DFT results

Crystal  Case  Method  Remark  Hf 4f binding-energy shift from gaseous HfF4 (Fermi-level reference for the solid, vacuum-level reference for the gas) [eV]
monoclinic HfO2(010) between TiN(001) electrodes with 3.7 more O per nm²  Hf atom (bonded to 6 O at 1.99 to 2.21 Å; bonded to the added O; 3.1 Å into the monoclinic HfO2(010) from the electrode's outer plane) at interstitial O (1.7 Å into the monoclinic HfO2(010) from the electrode's outer plane) in a stack  r2SCAN ΔSCF  atoms' shifts narrowly missed their lab check; one small model of the interface; includes a wider rearrangement of the stack; a final state screened by an electron from the metal, up to 1 eV under the poorly screened one; the oxide's binding energies are probably too high  -8.68